Simulation summary

At the harmonic transition-state theory on rev-vdW-DF2 level, the decomposition of surface-bound POF3 to surface-bound PF3 and oxygen adatom on Ir(111) (remark: this method missed its lab check on barriers) shows a log₁₀ of the forward rate constant k_f (s⁻¹) at 200 °C of 12.7, a log₁₀ of the forward rate constant k_f (s⁻¹) at 300 °C of 12.8, a log₁₀ of the forward rate constant k_f (s⁻¹) at 400 °C of 12.8, a log10 of the reverse rate coefficient in s⁻¹ per surface site at 300 °C, for unit coverages of the reacting species of 5.7 and a log10 of the reactive uptake coefficient per gas-surface collision at T = 300 °C of -0.9.
At the harmonic transition-state theory on rev-vdW-DF2 level, the reaction MoH2Cp2* → MoH2(cyclo[CCHCHCHCH])(Cp)* + H* on Mo(321) (remark: this method missed its lab check on barriers; it probably has a faster way to split) shows a log₁₀ of the forward rate constant k_f (s⁻¹) at 200 °C of 9.5, a log₁₀ of the forward rate constant k_f (s⁻¹) at 300 °C of 9.9, a log₁₀ of the forward rate constant k_f (s⁻¹) at 400 °C of 10.2, a log10 of the reverse rate coefficient in s⁻¹ per surface site at 300 °C, for unit coverages of the reacting species of -3.7 and a log10 of the reactive uptake coefficient per gas-surface collision at T = 300 °C of 0.0.
According to harmonic transition-state theory on optB88-vdW//rev-vdW-DF2, AlH(CH3)2Cl(ads) → Al(CH3)2Cl(ads) + H(ads) on Al-terminated θ-phase CuAl2(001) (remark: the same calculation in rev-vdW-DF2 missed its lab check on barriers; an adsorbate has partly split) has a log₁₀ of the forward rate constant k_f (s⁻¹) at 200 °C of 8.3, a log₁₀ of the forward rate constant k_f (s⁻¹) at 300 °C of 9.1 and a log₁₀ of the forward rate constant k_f (s⁻¹) at 400 °C of 9.7.
At the harmonic transition-state theory on r2SCAN+rVV10//rev-vdW-DF2 level, the reaction NH3* + F* → NH2* + HF* on Al-terminated γ-TiAl(110) (remark: the same calculation in rev-vdW-DF2 missed its lab check on barriers; a lower minimum lies just before the saddle; the slab's lower magnetic state isn't used) shows a base-10 logarithm of the per-site forward rate constant in s⁻¹ at 200 °C and unit coverages of -4.6, a base-10 logarithm of the per-site forward rate constant in s⁻¹ at 300 °C and unit coverages of -1.6 and a base-10 logarithm of the per-site forward rate constant in s⁻¹ at 400 °C and unit coverages of 0.5.
At the harmonic transition-state theory on optB88-vdW//rev-vdW-DF2 level, the reaction Al(CH3)* + H* → Al* + CH4* on Ru(0001) (remark: the same calculation in rev-vdW-DF2 missed its lab check on barriers) shows a base-10 logarithm of the per-site forward rate constant in s⁻¹ at 200 °C and unit coverages of -6.1, a base-10 logarithm of the per-site forward rate constant in s⁻¹ at 300 °C and unit coverages of -2.8, a base-10 logarithm of the per-site forward rate constant in s⁻¹ at 400 °C and unit coverages of -0.5 and a log10 of the reverse rate coefficient in s⁻¹ per surface site at 300 °C, for unit coverages of the reacting species of 2.0.
At the harmonic transition-state theory on r2SCAN+rVV10//rev-vdW-DF2 level, Al(CH3)2BrCl* → Al(CH3)2Cl* + Br* on Al/Sc-terminated Al3Sc(111) (remark: the same calculation in rev-vdW-DF2 missed its lab check on barriers) shows a log₁₀ of the forward rate constant k_f (s⁻¹) at 200 °C of 11.5, a log₁₀ of the forward rate constant k_f (s⁻¹) at 300 °C of 11.7, a log₁₀ of the forward rate constant k_f (s⁻¹) at 400 °C of 11.8 and a log10 of the reverse rate coefficient in s⁻¹ per surface site at 300 °C, for unit coverages of the reacting species of 8.0.
According to harmonic transition-state theory on RPBE//rev-vdW-DF2, the decomposition of surface-bound SiHCl to surface-bound SiCl and hydrogen adatom on Co(0001) (remark: the path may rise further; only an estimate, as no saddle converged; further bonds break past the saddle) has a log₁₀ of the forward rate constant k_f (s⁻¹) at 200 °C of 8.8, a log₁₀ of the forward rate constant k_f (s⁻¹) at 300 °C of 9.6, a log₁₀ of the forward rate constant k_f (s⁻¹) at 400 °C of 10.1 and a log10 of the reverse rate coefficient in s⁻¹ per surface site at 300 °C, for unit coverages of the reacting species of 3.8.
According to harmonic transition-state theory on RPBE//rev-vdW-DF2, CH3NH2* → CH2NH2* + H* on N/Ti-terminated TiN(100) has a log₁₀ of the forward rate constant k_f (s⁻¹) at 200 °C of -5.4, a log₁₀ of the forward rate constant k_f (s⁻¹) at 300 °C of -2.4, a log₁₀ of the forward rate constant k_f (s⁻¹) at 400 °C of -0.2, a log10 of the reverse rate coefficient in s⁻¹ per surface site at 300 °C, for unit coverages of the reacting species of 6.5 and a log10 of the reactive uptake coefficient per gas-surface collision at T = 300 °C of -16.5.
At the harmonic transition-state theory on optB88-vdW//rev-vdW-DF2 level, the surface step Rh(CH2CHCH2)(CO)2* + O* → Rh(CO)2* + CH2CHCH2O* on the (111) face of rhodium (remark: the same calculation in rev-vdW-DF2 missed its lab check on barriers; the saddle is only one stage's, and another may be higher; DFT didn't follow the whole path) shows a base-10 logarithm of the per-site forward rate constant in s⁻¹ at 200 °C and unit coverages of -3.5, a base-10 logarithm of the per-site forward rate constant in s⁻¹ at 300 °C and unit coverages of -0.6, a base-10 logarithm of the per-site forward rate constant in s⁻¹ at 400 °C and unit coverages of 1.5 and a log10 of the reverse rate coefficient in s⁻¹ per surface site at 300 °C, for unit coverages of the reacting species of 5.9.
According to harmonic transition-state theory on optB88-vdW//rev-vdW-DF2, the reaction star-C4* → CCC* + C* on Si-terminated C54-TiSi2(111) (star-C4: three bare carbon atoms around a fourth) (remark: the same calculation in rev-vdW-DF2 missed its lab check on barriers; the surface itself rearranges) has a log₁₀ of the forward rate constant k_f (s⁻¹) at 200 °C of 5.3, a log₁₀ of the forward rate constant k_f (s⁻¹) at 300 °C of 6.8, a log₁₀ of the forward rate constant k_f (s⁻¹) at 400 °C of 7.8 and a log10 of the reverse rate coefficient in s⁻¹ per surface site at 300 °C, for unit coverages of the reacting species of 4.1.
According to harmonic transition-state theory on RPBE//rev-vdW-DF2, the reaction Ni(dmap)* + H* → Ni* + Hdmap* on Ni-terminated δ-Ni2Si(100) (axes b < a < c) (Hdmap: 1-dimethylamino-2-propanol, dmap: 1-dimethylamino-2-propoxide) (remark: the saddle is only one stage's, and another may be higher; DFT didn't follow the whole path) has a base-10 logarithm of the per-site forward rate constant in s⁻¹ at 200 °C and unit coverages of -0.6, a base-10 logarithm of the per-site forward rate constant in s⁻¹ at 300 °C and unit coverages of 1.8, a base-10 logarithm of the per-site forward rate constant in s⁻¹ at 400 °C and unit coverages of 3.5 and a log10 of the reverse rate coefficient in s⁻¹ per surface site at 300 °C, for unit coverages of the reacting species of 4.9.
According to harmonic transition-state theory on RPBE//rev-vdW-DF2, the reaction SiF2I* → SiF2* + I* on Si-terminated IrSi(011) (axes b < a < c) has a log₁₀ of the forward rate constant k_f (s⁻¹) at 200 °C of 11.5, a log₁₀ of the forward rate constant k_f (s⁻¹) at 300 °C of 11.6, a log₁₀ of the forward rate constant k_f (s⁻¹) at 400 °C of 11.7 and a log10 of the reverse rate coefficient in s⁻¹ per surface site at 300 °C, for unit coverages of the reacting species of 6.2.
At the harmonic transition-state theory on RPBE//rev-vdW-DF2 level, the reaction MoO2(NH3)Br* → MoO2(NH3)* + Br* on Mo/N-terminated β-Mo2N(001) (remark: the barrier may be too low, as DFT didn't follow the whole path) shows a log₁₀ of the forward rate constant k_f (s⁻¹) at 200 °C of 8.7, a log₁₀ of the forward rate constant k_f (s⁻¹) at 300 °C of 9.3, a log₁₀ of the forward rate constant k_f (s⁻¹) at 400 °C of 9.8 and a log10 of the reverse rate coefficient in s⁻¹ per surface site at 300 °C, for unit coverages of the reacting species of 4.5.
At the harmonic transition-state theory on r2SCAN+rVV10//rev-vdW-DF2 level, CH3CC* → CH2CC* + H* on Ni/Si-terminated NiSi(111) (remark: the same calculation in rev-vdW-DF2 missed its lab check on barriers) shows a log₁₀ of the forward rate constant k_f (s⁻¹) at 200 °C of 7.5, a log₁₀ of the forward rate constant k_f (s⁻¹) at 300 °C of 8.5, a log₁₀ of the forward rate constant k_f (s⁻¹) at 400 °C of 9.1 and a log10 of the reverse rate coefficient in s⁻¹ per surface site at 300 °C, for unit coverages of the reacting species of 3.8.
According to harmonic transition-state theory on optB88-vdW//rev-vdW-DF2, AlH2Cl* → AlH2* + Cl* on Al/Co-terminated CoAl(110) (remark: the same calculation in rev-vdW-DF2 missed its lab check on barriers) has a log₁₀ of the forward rate constant k_f (s⁻¹) at 200 °C of 3.1, a log₁₀ of the forward rate constant k_f (s⁻¹) at 300 °C of 4.7, a log₁₀ of the forward rate constant k_f (s⁻¹) at 400 °C of 5.8, a log10 of the reverse rate coefficient in s⁻¹ per surface site at 300 °C, for unit coverages of the reacting species of 9.9 and a log10 of the reactive uptake coefficient per gas-surface collision at T = 300 °C of 0.0.
According to harmonic transition-state theory on r2SCAN+rVV10//rev-vdW-DF2, decomposition of adsorbed W(CO)6 to adsorbed W(CO)5 and adsorbed CO on the W(110) surface (remark: the same calculation in rev-vdW-DF2 missed its lab check on barriers; the path may rise further; only an estimate, as no saddle converged) has a log₁₀ of the forward rate constant k_f (s⁻¹) at 200 °C of 8.6, a log₁₀ of the forward rate constant k_f (s⁻¹) at 300 °C of 9.1, a log₁₀ of the forward rate constant k_f (s⁻¹) at 400 °C of 9.5, a log10 of the reverse rate coefficient in s⁻¹ per surface site at 300 °C, for unit coverages of the reacting species of -47.3 and a log10 of the reactive uptake coefficient per gas-surface collision at T = 300 °C of -3.4.
According to harmonic transition-state theory on RPBE//rev-vdW-DF2, the reaction Ir(cyclo[CCHCHCHCH])* → Ir* + cyclo[CCHCHCHCH]* on Al/Ir-terminated IrAl(110) has a log₁₀ of the forward rate constant k_f (s⁻¹) at 200 °C of -1.5, a log₁₀ of the forward rate constant k_f (s⁻¹) at 300 °C of 1.1, a log₁₀ of the forward rate constant k_f (s⁻¹) at 400 °C of 2.9 and a log10 of the reverse rate coefficient in s⁻¹ per surface site at 300 °C, for unit coverages of the reacting species of 11.8.
At the harmonic transition-state theory on optB88-vdW//rev-vdW-DF2 level, the elementary step CH3NH2* → CH2NH2* + H* on Si-terminated MoSi2(10-11) (hexagonal phase) (remark: the same calculation in rev-vdW-DF2 missed its lab check on barriers) shows a log₁₀ of the forward rate constant k_f (s⁻¹) at 200 °C of -3.1, a log₁₀ of the forward rate constant k_f (s⁻¹) at 300 °C of -0.4, a log₁₀ of the forward rate constant k_f (s⁻¹) at 400 °C of 1.5 and a log10 of the reactive uptake coefficient per gas-surface collision at T = 300 °C of -7.1.
At the harmonic transition-state theory on r2SCAN+rVV10//rev-vdW-DF2 level, the reaction Ta(NH2)(Cp)* → Ta(Cp)* + NH2* on N-terminated ε-TaN(10-11) (remark: the same calculation in rev-vdW-DF2 missed its lab check on barriers) shows a log₁₀ of the forward rate constant k_f (s⁻¹) at 200 °C of 6.9, a log₁₀ of the forward rate constant k_f (s⁻¹) at 300 °C of 8.0, a log₁₀ of the forward rate constant k_f (s⁻¹) at 400 °C of 8.8 and a log10 of the reverse rate coefficient in s⁻¹ per surface site at 300 °C, for unit coverages of the reacting species of 4.4.
According to harmonic transition-state theory on r2SCAN+rVV10//rev-vdW-DF2, the reaction CH3* → CH2* + H* on Al-terminated RuAl(100) precovered with 7.4 CH3 per nm² (in-plane cell area 1.07 nm²) (remark: the same calculation in rev-vdW-DF2 missed its lab check on clean surfaces' barriers; the layer rearranges into a higher form than its reference, and a lower one may exist) has a log₁₀ of the forward rate constant k_f (s⁻¹) at 200 °C of -1.9, a log₁₀ of the forward rate constant k_f (s⁻¹) at 300 °C of 0.7 and a log₁₀ of the forward rate constant k_f (s⁻¹) at 400 °C of 2.6.
According to harmonic transition-state theory on RPBE//rev-vdW-DF2, the elementary step Al(N(CH3)2)2* + TaF5* → Al(N(CH3)2)2F* + TaF4* over Al3Ta(110) with Al termination has a base-10 logarithm of the per-site forward rate constant in s⁻¹ at 200 °C and unit coverages of 10.2, a base-10 logarithm of the per-site forward rate constant in s⁻¹ at 300 °C and unit coverages of 10.6, a base-10 logarithm of the per-site forward rate constant in s⁻¹ at 400 °C and unit coverages of 10.9 and a log10 of the reverse rate coefficient in s⁻¹ per surface site at 300 °C, for unit coverages of the reacting species of 2.8.